DFT results

La4PtIn12 in #229 | r2SCAN | electrons per atom (filled shells, La 5d) 2.4 | band centre from the Fermi level (filled shells, La 5d) -2.14 eV | electrons per atom (filled shells, La 4f) 0.1 | band centre from the Fermi level (filled shells, La 4f) -1.21 eV | electrons per atom (filled shells, Pt 5d) 9.0 | band centre from the Fermi level (filled shells, Pt 5d) -3.48 eV